Calculated properties

We ran r2SCAN+rVV10 on rescaled r2SCAN geometries on F bound to a monovacancy in Ti (titanium) (space group P6$_3$/mmc) (nearest neighbors of F: 5 Ti) (remark: not checked against measurements) and found that its binding energy of interstitial F to the vacancy (positive if they attract, without zero-point energy) is 0.63 eV and its binding energy of interstitial F to the vacancy (positive if they attract, with zero-point energy from r2SCAN) is 0.63 eV.

When the bound F–vacancy pair, with the vacancy on the Co site, in CoAl (cobalt aluminide) (space group Pm$\bar{3}$m) (F coordination: 1 Co + 4 Al) is calculated with RPBE on rescaled r2SCAN geometries (remark: not checked against measurements; run without spin, though r2SCAN would give the crystal moments), the binding energy of interstitial F to the vacancy (positive if they attract, without zero-point energy) is 2.56 eV and the binding energy of interstitial F to the vacancy (positive if they attract, with zero-point energy from r2SCAN) is 2.60 eV.

When the bound F–vacancy pair, with the vacancy on the Ni site, in Ni$_3$Al (trinickel aluminide) (space group Pm$\bar{3}$m) (F coordination: 1 Al + 2 Ni) is calculated with PBEsol on rescaled r2SCAN geometries (remark: not checked against measurements; run without spin, though r2SCAN would give the crystal moments), the binding energy of interstitial F to the vacancy (positive if they attract, without zero-point energy) is 2.55 eV and the binding energy of interstitial F to the vacancy (positive if they attract, with zero-point energy from r2SCAN) is 2.59 eV.

We ran DFT (r2SCAN) on F bound to a monovacancy in W (tungsten) (space group Pm$\bar{3}$n) (energetically most favorable W site, F adjacent to 3 W) (remark: not checked against measurements) and found that its binding energy of interstitial F to the vacancy (positive if they attract, without zero-point energy) is 3.37 eV and its binding energy of interstitial F to the vacancy (positive if they attract, with zero-point energy) is 3.38 eV.

When the bound F–vacancy pair, with the vacancy on the Ti site, in TiN (titanium nitride) (space group Fm$\bar{3}$m) (F coordination: 3 Ti + 4 N) is calculated with PBEsol on rescaled r2SCAN geometries (remark: not checked against measurements), the binding energy of interstitial F to the vacancy (positive if they attract, without zero-point energy) is 2.04 eV and the binding energy of interstitial F to the vacancy (positive if they attract, with zero-point energy from r2SCAN) is 2.06 eV.

When the bound F–vacancy pair, with the vacancy on the Al site, in AuAl$_2$ (purple plague) (space group Fm$\bar{3}$m) (nearest neighbors of F: 1 Al) is calculated with DFT (r2SCAN) (remark: not checked against measurements), the binding energy of interstitial F to the vacancy (positive if they attract, without zero-point energy) is 0.82 eV.